Calculated properties

Task: estimate the HSE06 on r2SCAN geometries result for a Ga atom (bonded to 4 O at 1.79 to 1.86 Å) in InGaZnO4 in a low-density amorphous state at 5.53 g/cm³ (quenched structure 7, no defects) (remark: such values missed their lab check; a learned potential made the glass; the sign means little, as η is near 1).
Answer: C_Q(⁷¹Ga) 19.5 MHz

Task: estimate the ωB97M-V/SMD//B3LYP-D4 result for hydrolytic cleavage of the silicon–nitrogen bond of the SiCN model compound Si(CH3)2(NH2)-NHSiH3 by H3O⁺ in aqueous acid (3 additional explicit H₂O, etchant at 1 mol L⁻¹, associative reaction path) (remark: this method missed its lab check).
Answer: free energy of the product complex with respect to the isolated reactants at 25 °C -54.3 kJ/mol